At the HSE06+D3(BJ) level, AlTe (No. 166) shows a cell volume per atom of 29.4 Å³/atom.

According to PET-MAD-S 1.6 (machine-learned potential), CaYPt2 (P4/mmm) has a shear modulus (VRH average) of 35.08 GPa, a Young's modulus (Voigt–Reuss–Hill average) of 90.73 GPa, a single-crystal elastic constant C11 of 121.5 GPa, a single-crystal elastic constant C12 of 54.87 GPa, a single-crystal elastic constant C13 of 47.24 GPa and a single-crystal elastic constant C33 of 116.7 GPa.